crystal, symmetry, functional, volume-normalized absorption cross section of a small nanosphere in water (400–700 nm) [μm²/μm³], volume-normalized absorption cross section of a small nanosphere in water (700–1350 nm) [μm²/μm³]
SrLaMn2O6, I-42m, r2SCAN+U, 15, 19